Computed values

Within HSE06@PBE, a 2D sheet of In3Ga3Se4S2 (remark: doubtful) is found to have an ionization energy of 6.5 eV.
Within DFT (LDA), the (111) surface of L12 TiPt3 (Pm-3m) (13.5 Å film) is found to have a density of states within about 0.2 eV of the Fermi level of 0.416 states/eV per atom.